Computed values

[hybrid DFT (HSE06)] Cs2BeO2 [I4/mmm]: calculated electronic band gap = 4.21 eV
[DFT (r2SCAN)] WSiGe [P3212], on the lattice of TaSiGe: calculated electronic band gap = 0.00 eV
[GLLB-SC] GaAsS4 [I-4], at 4.5 gigapascals: calculated electronic band gap = 2.46 eV
[HISS] B19 MoRh, ε_[010] = +2.4%, uniaxial: calculated electronic band gap = 0.00 eV [lab value: unstrained MoRh (phase not stated): band gap = 0 eV (a metal, no gap)]
[evGW@r2SCAN] beta-cristobalite SiO2 [I-42d], +4.5% biaxial strain in the (110) plane: calculated electronic band gap = 9.69 eV [lab value: unstrained SiO2 (quartz, P3121): band gap = 9.0 eV (approximate)]
[HSE06+D3(BJ)] ZrSe2I2 [C2/m], +1% biaxial strain in the (001) plane: calculated electronic band gap = 1.75 eV
[DFT (r2SCAN)] Mg2HfZrN4 [P2/m], +3.6% (010) biaxial strain, out-of-plane dimension fixed: calculated electronic band gap = 1.46 eV
[hybrid DFT (HSE06)] L12 FePt3 [Pm-3m], +1.6% biaxial strain in the (001) plane, other dimensions held (remark: not the ground state): calculated electronic band gap = 0.00 eV
[DD-RSH-CAM] Cs2Ga2Br3Cl3 [P1]: calculated electronic band gap = 6.41 eV
[DFT (LDA)] NaCl-type strontium monoxide, ε_[110] = +0.5%, uniaxial: calculated electronic band gap = 3.06 eV [lab value: unstrained SrO (Fm-3m): band gap = 5.7 eV]
[r2SCAN-L] Ga3Al2AsSb4 [Imm2], ε_[010] = +0.75%, uniaxial: calculated electronic band gap = 0.50 eV
[DFT (LDA)] Sn2Si2CGe3 [Pmm2]: calculated electronic band gap = 0.00 eV
[B3LYP] GaAl2PSb2 [P3m1], (0001) plane strained biaxially by +1.2%: calculated electronic band gap = 0.00 eV
[SOGGA11] Ag2Sn [C2/c]: calculated electronic band gap = 0.00 eV
[hybrid DFT (HSE06)] silver tetraiodocadmate (Ag2CdI4) [I-42m], (100) plane strained biaxially by +2.4%: calculated electronic band gap = 2.90 eV
[vdW-DF-cx] CsRbLi2Se2 [P4mm], in the CsRbLi2S2 lattice: calculated electronic band gap = 2.78 eV